DFT results

monoclinic Al7InN8 (Cm, #8), Pt dopant on an In site, atomically ordered alloy by DD-RSH-CAM -> distance from the Pt atom to its nearest neighbour, N (charge +3) 1.89 Å, displacement of the Pt atom from the lattice site (charge +3) 0.09 Å, distance from the Pt atom to its nearest neighbour, N (charge +2) 1.95 Å, displacement of the Pt atom from the lattice site (charge +2) 0.12 Å, distance from the Pt atom to its nearest neighbour, N (charge +1) 1.98 Å, displacement of the Pt atom from the lattice site (charge +1) 0.05 Å
orthorhombic tantalum(V) nitride (Ta3N5) (Cmcm, #63), Pt dopant on a Ta site, 8f site, 6-fold N coordination, ⟨d⟩ = 2.09 Å by DD-RSH-CAM -> distance from the Pt atom to its nearest neighbour, N (charge +3) 2.04 Å, displacement of the Pt atom from the lattice site (charge +3) 0.13 Å, distance from the Pt atom to its nearest neighbour, N (charge -1) 2.06 Å, displacement of the Pt atom from the lattice site (charge -1) 0.11 Å, distance from the Pt atom to its nearest neighbour, N (charge -3) 2.01 Å, displacement of the Pt atom from the lattice site (charge -3) 0.75 Å